DFT results

* N(CH3)2 adsorbed on the Si-terminated (10-11) surface of hexagonal MoSi2: rev-vdW-DF2 shortest bond from adsorbate N to surface Si 1.89 Å, C-H bond length within the adsorbate 1.10 Å, longest C-N bond length within the adsorbate 1.49 Å